Relaxed structures from a DFT study of Nb on Si's site at the C core of the 90° Shockley partial in SiC (F-43m)

They can include metastable forms and reference structures, such as a clean host or a free molecule. Learned potentials proposed many of the starting structures, and made any amorphous part.

The defect in the dipole's cell (C288NbSi287, charge -1), relaxed in r2SCAN:
576
Lattice="15.0888 -15.1411 0.0158 16.9147 15.1411 -0.0209 0 0 12.3218" pbc="T T T"
Si 17.457 -12.285 0.011
C 8.448 -7.863 0.014
C 15.647 -5.363 0.005
C 20.926 -5.393 0.003
Si 22.701 -4.802 0.019
Si 6.6 -4.689 0.01
Si 17.435 -4.736 0.003
C 22.75 -2.925 0.018
C 27.835 -2.91 0
C 6.522 -2.799 0.005
C 17.539 -2.848 0.002
Si 2.87 -2.194 0.011
Si 14.036 -2.196 0.003
C 2.61 -0.307 0.033
C 14.293 -0.314 0.004
Si 0.804 0.323 0.006
Si 6.048 0.361 0.016
C 16.282 2.211 0
C 27.276 2.18 0.003
Si 18.088 2.841 -0.001
Si 12.827 2.895 -0.001
C 18.159 4.734 0.002
C 23.561 4.704 0.02
C 12.87 4.759 0.001
Si 14.632 5.377 0.001
Si 19.957 5.354 0.007
Si 25.364 5.353 0.003
C 9.341 7.231 -0.008
C 14.637 7.254 0.002
C 19.97 7.255 0.002
Si 11.109 7.835 0.005
Si 16.4 7.888 -0.002
Si 21.758 7.894 0.005
C 11.088 9.683 0.021
C 16.362 9.776 -0.007
C 21.73 9.795 -0.005
Si 12.818 10.354 -0.003
Si 18.124 10.41 -0.008
C 18.027 12.3 -0.015
Si 24.529 -2.376 0.143
Si 10.914 0.499 0.137
Si 23.583 2.769 0.071
C 25.037 -0.576 0.482
Si 8.813 0.504 1.165
C 26.512 -0.488 1.326
C 9.41 -2.727 1.448
C 13.053 -12.929 1.547
C 14.741 -10.403 1.548
C 20.031 -10.371 1.529
Si 16.508 -9.771 1.547
C 11.146 -7.861 1.546
C 16.493 -7.886 1.545
C 21.776 -7.891 1.535
Si 18.263 -7.254 1.543
Si 23.547 -7.301 1.547
Si 12.939 -7.241 1.547
C 18.291 -5.377 1.543
C 7.551 -5.287 1.546
C 12.972 -5.343 1.547
Si 20.068 -4.765 1.546
Si 9.369 -4.654 1.507
Si 14.777 -4.726 1.546
C 20.141 -2.891 1.542
C 14.88 -2.835 1.548
Si 26.929 -2.342 1.547
Si 16.699 -2.205 1.54
Si 11.339 -2.149 1.526
C 22.16 -0.455 1.524
C 16.934 -0.318 1.528
Si 18.763 0.305 1.501
Si 30.157 0.316 1.514
C 3.26 2.228 1.533
C 13.651 2.218 1.54
C 18.972 2.197 1.531
C 8.449 2.316 1.464
Si 15.43 2.849 1.541
Si 20.816 2.8 1.534
Si 26.305 2.807 1.543
Si 4.982 2.902 1.516
Si 10.202 2.944 1.523
C 15.499 4.736 1.541
C 20.858 4.71 1.543
C 26.284 4.73 1.537
C 10.222 4.79 1.536
Si 6.698 5.398 1.506
Si 11.993 5.375 1.54
Si 17.28 5.368 1.541
C 11.992 7.233 1.548
C 17.292 7.26 1.539
C 22.671 7.263 1.547
Si 13.746 7.873 1.541
Si 19.073 7.891 1.539
C 13.711 9.75 1.541
C 19.04 9.789 1.534
Si 15.456 10.397 1.532
Si 20.819 10.434 1.534
C 15.363 12.284 1.52
Si 17.101 12.932 1.522
C 16.876 14.824 1.52
Si 14.814 -12.293 1.55
Si 11.152 -9.771 1.551
Si 7.549 -7.219 1.557
C 23.54 -5.462 1.555
Si 25.298 -4.873 1.599
C 3.822 -2.81 1.554
Si 21.924 -2.316 1.563
Si 5.607 -2.142 1.567
C 5.333 -0.256 1.613
C 11.757 -0.298 1.589
Si 3.477 0.344 1.563
Si 13.502 0.328 1.559
C 24.5 2.258 1.632
Si 22.664 5.339 1.561
C 25.271 -3.069 1.666
Nb 24.072 0.176 2.144
C 9.092 -0.275 2.893
Si 8.601 -2.101 3.021
C 29.257 -0.33 3.014
Si 27.369 0.278 2.977
Si 7.579 2.946 3.013
C 7.581 4.797 3.04
C 15.715 -12.925 3.089
Si 17.464 -12.286 3.092
C 12.059 -10.411 3.088
C 17.397 -10.403 3.086
Si 13.839 -9.777 3.088
Si 19.152 -9.761 3.08
C 8.449 -7.864 3.096
C 13.828 -7.882 3.086
C 19.135 -7.891 3.082
Si 15.611 -7.255 3.085
Si 20.9 -7.274 3.079
Si 10.244 -7.217 3.083
C 15.647 -5.367 3.084
C 20.909 -5.42 3.085
C 10.26 -5.292 3.071
Si 22.68 -4.835 3.09
Si 12.084 -4.698 3.086
Si 17.433 -4.738 3.083
Si 6.652 -4.631 3.093
C 22.686 -3.014 3.096
C 17.531 -2.852 3.081
C 27.839 -2.9 3.092
C 12.166 -2.802 3.096
C 6.644 -2.665 3.091
Si 2.862 -2.196 3.087
Si 14.026 -2.19 3.09
Si 19.326 -2.236 3.078
C 2.619 -0.306 3.087
C 14.296 -0.308 3.111
C 19.533 -0.344 3.059
Si 0.816 0.324 3.07
Si 10.865 0.347 3.091
Si 16.105 0.322 3.086
Si 21.33 0.254 3.061
C 11.017 2.235 3.059
C 16.291 2.211 3.078
C 21.689 2.154 3.088
C 27.25 2.182 3.062
C 5.823 2.35 3.067
Si 18.096 2.838 3.073
Si 29.036 2.828 3.062
Si 12.793 2.852 3.075
C 12.85 4.731 3.08
C 18.166 4.734 3.078
C 23.559 4.717 3.13
Si 9.345 5.395 3.071
Si 14.621 5.362 3.08
Si 19.965 5.356 3.081
Si 25.37 5.354 3.084
C 9.34 7.244 3.078
C 14.63 7.244 3.08
C 19.98 7.265 3.079
Si 11.11 7.839 3.094
Si 16.396 7.883 3.078
Si 21.774 7.91 3.084
C 11.093 9.682 3.115
C 16.358 9.771 3.072
C 21.762 9.835 3.074
Si 12.818 10.359 3.085
Si 18.121 10.407 3.071
C 18.021 12.297 3.062
Si 14.451 12.919 3.05
Si 24.386 -2.279 3.226
Si 6.012 0.501 3.215
Si 23.568 2.803 3.154
C 23.666 -0.621 4.131
Si 8.105 0.51 4.25
C 22.168 -0.483 4.531
C 8.439 2.318 4.548
C 13.04 -12.934 4.623
Si 14.808 -12.299 4.628
C 14.737 -10.408 4.629
C 20.032 -10.365 4.629
Si 11.153 -9.776 4.628
Si 16.506 -9.774 4.627
C 11.143 -7.867 4.622
C 16.49 -7.889 4.626
C 21.781 -7.884 4.619
Si 18.261 -7.257 4.622
Si 23.551 -7.283 4.633
Si 7.546 -7.223 4.636
Si 12.938 -7.245 4.624
C 18.286 -5.382 4.624
C 23.55 -5.433 4.64
C 7.549 -5.293 4.633
C 12.972 -5.35 4.621
Si 20.061 -4.772 4.622
Si 9.365 -4.657 4.623
Si 14.777 -4.73 4.623
C 20.125 -2.905 4.626
C 3.804 -2.829 4.622
C 14.883 -2.842 4.624
C 9.402 -2.73 4.619
Si 21.9 -2.333 4.622
Si 26.951 -2.276 4.623
Si 16.697 -2.208 4.622
Si 5.572 -2.143 4.628
C 26.701 -0.38 4.561
C 16.932 -0.322 4.622
Si 3.415 0.336 4.646
Si 13.438 0.338 4.647
Si 18.736 0.31 4.61
Si 30.144 0.313 4.57
C 3.254 2.229 4.621
C 13.64 2.219 4.619
C 18.959 2.201 4.616
Si 15.428 2.845 4.616
Si 20.792 2.813 4.621
Si 26.34 2.811 4.635
Si 4.979 2.909 4.619
Si 10.196 2.899 4.597
C 15.497 4.733 4.619
C 20.848 4.721 4.627
C 26.284 4.719 4.62
C 10.219 4.762 4.606
Si 6.702 5.4 4.592
Si 11.987 5.367 4.623
Si 17.28 5.363 4.618
C 11.99 7.229 4.632
C 17.292 7.255 4.617
C 22.666 7.27 4.631
Si 13.747 7.867 4.621
Si 19.072 7.886 4.618
C 13.715 9.742 4.62
C 19.036 9.781 4.611
Si 15.458 10.397 4.611
Si 20.813 10.424 4.612
C 15.364 12.288 4.597
Si 17.103 12.933 4.599
C 16.883 14.826 4.583
Si 25.305 -4.821 4.662
C 25.289 -2.982 4.709
Si 11.296 -2.152 4.651
C 5.16 -0.281 4.681
C 11.575 -0.269 4.694
C 24.56 2.141 4.732
Si 22.652 5.353 4.65
Si 24.957 0.233 5.064
C 7.823 -0.283 5.961
Si 8.318 -2.135 6.093
C 19.583 -0.342 6.133
C 29.358 -0.336 6.125
Si 21.43 0.255 6.1
Si 27.561 0.263 6.09
C 5.875 2.256 6.144
Si 7.589 2.933 6.101
C 7.581 4.787 6.126
Si 9.347 5.385 6.144
C 18.027 12.3 6.144
Si 14.466 12.909 6.14
C 15.709 -12.925 6.17
Si 17.458 -12.285 6.172
C 12.055 -10.411 6.171
C 17.397 -10.398 6.168
Si 13.837 -9.777 6.17
Si 19.15 -9.743 6.162
C 8.443 -7.876 6.176
C 13.824 -7.882 6.167
C 19.139 -7.872 6.162
Si 15.61 -7.255 6.166
Si 20.91 -7.255 6.159
Si 10.242 -7.237 6.163
C 15.644 -5.365 6.166
C 20.931 -5.385 6.165
C 10.272 -5.324 6.15
Si 22.707 -4.784 6.178
Si 6.599 -4.69 6.171
Si 12.091 -4.714 6.162
Si 17.432 -4.737 6.163
C 22.755 -2.903 6.185
C 27.845 -2.914 6.163
C 6.522 -2.8 6.166
C 12.194 -2.823 6.161
C 17.53 -2.85 6.165
Si 2.87 -2.194 6.17
Si 14.033 -2.199 6.163
Si 19.328 -2.227 6.158
C 2.612 -0.307 6.192
C 14.291 -0.316 6.164
Si 0.806 0.323 6.164
Si 16.091 0.32 6.155
Si 6.048 0.362 6.177
C 16.283 2.209 6.158
C 21.679 2.158 6.153
C 27.266 2.161 6.167
C 11.074 2.343 6.152
Si 18.088 2.84 6.156
Si 23.533 2.754 6.224
Si 29.041 2.832 6.155
Si 12.828 2.895 6.159
C 18.159 4.732 6.161
C 23.549 4.686 6.187
C 12.872 4.759 6.162
Si 25.352 5.334 6.163
Si 14.633 5.376 6.16
Si 19.956 5.354 6.166
C 9.343 7.237 6.153
C 14.639 7.254 6.161
C 19.969 7.255 6.162
Si 11.106 7.851 6.171
Si 16.401 7.888 6.157
Si 21.756 7.893 6.167
C 11.083 9.711 6.193
C 16.362 9.775 6.152
C 21.729 9.795 6.157
Si 12.824 10.357 6.158
Si 18.125 10.41 6.151
Si 24.522 -2.297 6.282
Si 10.915 0.499 6.298
C 25.101 -0.487 6.845
Si 8.814 0.504 7.325
C 26.611 -0.489 7.508
C 9.409 -2.73 7.609
C 8.45 2.317 7.625
C 13.053 -12.932 7.707
Si 14.814 -12.294 7.71
C 14.74 -10.405 7.709
C 20.033 -10.369 7.69
Si 11.131 -9.801 7.712
Si 16.508 -9.771 7.707
C 11.131 -7.882 7.707
C 16.493 -7.885 7.705
C 21.779 -7.886 7.696
Si 12.931 -7.252 7.708
Si 18.264 -7.252 7.703
Si 23.55 -7.295 7.706
Si 7.545 -7.226 7.719
C 23.544 -5.45 7.714
C 12.966 -5.351 7.708
C 18.293 -5.372 7.703
C 7.549 -5.292 7.707
Si 20.07 -4.756 7.704
Si 9.367 -4.658 7.668
Si 14.772 -4.73 7.707
C 20.147 -2.873 7.702
C 3.821 -2.81 7.715
C 14.875 -2.838 7.71
Si 21.925 -2.278 7.712
Si 26.963 -2.334 7.714
Si 11.338 -2.151 7.687
Si 16.692 -2.206 7.703
Si 5.606 -2.142 7.728
C 22.157 -0.384 7.668
C 11.756 -0.3 7.75
C 16.919 -0.319 7.698
Si 3.476 0.344 7.724
Si 13.501 0.326 7.72
Si 18.737 0.308 7.678
Si 30.172 0.313 7.672
C 3.261 2.229 7.694
C 13.652 2.216 7.7
C 18.958 2.199 7.697
Si 26.266 2.73 7.713
Si 15.431 2.848 7.702
Si 20.795 2.807 7.705
Si 4.983 2.903 7.676
Si 10.203 2.944 7.683
C 15.5 4.735 7.701
C 20.847 4.713 7.708
C 26.244 4.672 7.699
C 10.223 4.791 7.695
Si 22.655 5.331 7.727
Si 6.7 5.4 7.666
Si 11.993 5.377 7.7
Si 17.28 5.367 7.701
C 11.993 7.236 7.707
C 17.293 7.259 7.7
C 22.668 7.258 7.708
Si 13.749 7.872 7.702
Si 19.072 7.891 7.7
C 13.714 9.748 7.702
C 19.04 9.788 7.695
Si 15.46 10.396 7.693
Si 20.818 10.434 7.695
C 15.369 12.282 7.682
Si 17.105 12.931 7.683
C 16.886 14.823 7.678
Si 25.293 -4.836 7.768
C 25.259 -2.994 7.845
C 5.333 -0.256 7.774
C 24.377 2.114 7.815
Si 23.906 0.233 8.049
C 9.091 -0.276 9.053
Si 27.416 0.268 9.126
C 15.715 -12.926 9.249
C 12.054 -10.417 9.248
C 17.397 -10.403 9.246
Si 13.836 -9.78 9.247
Si 19.152 -9.762 9.24
C 13.826 -7.885 9.246
C 19.133 -7.891 9.242
Si 15.61 -7.256 9.245
Si 20.898 -7.277 9.239
Si 10.238 -7.226 9.244
C 15.647 -5.366 9.245
C 20.904 -5.422 9.243
C 10.257 -5.298 9.231
Si 22.672 -4.852 9.248
Si 12.081 -4.702 9.247
Si 17.434 -4.736 9.244
C 22.672 -3.027 9.246
C 17.534 -2.849 9.243
Si 2.862 -2.196 9.249
Si 19.327 -2.227 9.241
Si 8.6 -2.101 9.181
C 2.619 -0.306 9.249
C 19.542 -0.338 9.227
C 29.286 -0.334 9.175
Si 0.816 0.323 9.233
Si 21.34 0.263 9.201
C 11.017 2.234 9.219
C 16.288 2.211 9.243
C 27.248 2.17 9.223
C 5.823 2.35 9.228
Si 18.092 2.84 9.242
Si 29.033 2.823 9.22
Si 7.579 2.945 9.174
Si 12.794 2.851 9.235
C 12.851 4.728 9.239
C 18.163 4.736 9.242
C 7.582 4.797 9.2
Si 25.354 5.334 9.247
Si 9.346 5.395 9.231
Si 14.622 5.361 9.24
Si 19.961 5.358 9.248
C 9.341 7.245 9.237
C 14.631 7.243 9.241
C 19.979 7.266 9.242
Si 16.397 7.882 9.239
Si 21.772 7.91 9.245
C 16.359 9.771 9.235
C 21.761 9.835 9.235
Si 12.825 10.355 9.248
Si 18.122 10.408 9.233
C 18.022 12.297 9.225
Si 14.461 12.916 9.215
Si 17.464 -12.286 9.253
C 8.443 -7.877 9.256
Si 6.651 -4.632 9.253
C 27.848 -2.907 9.259
C 12.163 -2.805 9.257
C 6.644 -2.665 9.251
Si 14.023 -2.192 9.253
C 14.292 -0.309 9.276
Si 10.864 0.346 9.251
Si 16.099 0.323 9.255
C 21.661 2.156 9.266
Si 23.534 2.765 9.345
C 23.547 4.69 9.287
Si 11.111 7.84 9.251
C 11.094 9.688 9.27
Si 24.358 -2.361 9.403
Si 6.011 0.5 9.376
C 23.837 -0.523 9.877
Si 8.105 0.509 10.41
C 22.308 -0.513 10.583
C 26.737 -0.373 10.698
Si 30.142 0.311 10.738
C 8.439 2.317 10.709
C 16.881 14.826 10.75
C 13.041 -12.934 10.782
Si 14.809 -12.299 10.788
C 14.738 -10.407 10.788
C 20.03 -10.367 10.79
Si 11.154 -9.774 10.789
Si 16.506 -9.774 10.787
C 11.143 -7.866 10.783
C 16.491 -7.888 10.786
C 21.779 -7.888 10.779
Si 18.261 -7.256 10.782
Si 23.549 -7.292 10.793
Si 7.545 -7.223 10.796
Si 12.939 -7.244 10.785
C 18.288 -5.379 10.784
C 23.544 -5.442 10.798
C 7.549 -5.293 10.792
C 12.974 -5.349 10.782
Si 20.063 -4.772 10.783
Si 25.305 -4.846 10.824
Si 9.365 -4.658 10.783
Si 14.778 -4.729 10.785
C 20.135 -2.899 10.783
C 3.804 -2.829 10.784
C 14.886 -2.841 10.785
C 9.401 -2.73 10.779
Si 21.91 -2.343 10.775
Si 26.947 -2.273 10.785
Si 11.295 -2.152 10.812
Si 16.701 -2.206 10.785
Si 5.572 -2.143 10.789
C 5.159 -0.282 10.843
C 16.939 -0.32 10.787
Si 3.414 0.335 10.808
Si 13.435 0.339 10.81
Si 18.748 0.311 10.775
C 3.253 2.228 10.782
C 13.638 2.219 10.781
C 18.957 2.203 10.785
Si 15.426 2.846 10.78
Si 20.79 2.812 10.796
Si 26.342 2.813 10.794
Si 4.978 2.908 10.78
Si 10.196 2.898 10.757
C 15.496 4.734 10.781
C 20.847 4.719 10.793
C 26.285 4.721 10.781
C 10.218 4.761 10.766
Si 6.7 5.396 10.752
Si 11.988 5.362 10.78
Si 17.278 5.365 10.782
Si 22.654 5.35 10.809
C 11.992 7.221 10.786
C 17.291 7.256 10.78
C 22.666 7.269 10.788
Si 13.747 7.865 10.782
Si 19.071 7.887 10.781
C 13.716 9.739 10.782
C 19.036 9.782 10.774
Si 15.458 10.397 10.774
Si 20.813 10.425 10.774
C 15.365 12.288 10.763
Si 17.104 12.933 10.763
C 25.276 -3.002 10.865
C 11.573 -0.269 10.855
C 24.564 2.148 10.887
Si 24.976 0.254 11.08
C 7.823 -0.283 12.121
Si 21.546 0.24 12.242
C 15.708 -12.925 12.331
C 12.063 -10.403 12.33
C 17.396 -10.399 12.328
Si 13.842 -9.773 12.329
Si 19.149 -9.745 12.322
C 13.828 -7.878 12.327
C 19.137 -7.875 12.323
Si 15.612 -7.253 12.327
Si 20.908 -7.261 12.32
Si 10.247 -7.228 12.325
C 10.275 -5.318 12.31
Si 12.094 -4.71 12.323
C 12.196 -2.82 12.322
Si 19.342 -2.227 12.32
Si 8.318 -2.135 12.253
C 19.641 -0.344 12.273
C 29.335 -0.334 12.296
Si 16.094 0.322 12.316
Si 27.53 0.278 12.251
C 21.718 2.146 12.313
C 5.874 2.254 12.305
C 11.073 2.343 12.313
Si 29.048 2.839 12.312
Si 7.588 2.931 12.261
C 7.58 4.784 12.286
Si 9.346 5.381 12.305
Si 14.456 12.911 12.303
